First-principles data

SrPtSb in P-6m2 / TM / energy of formation -0.90 eV/atom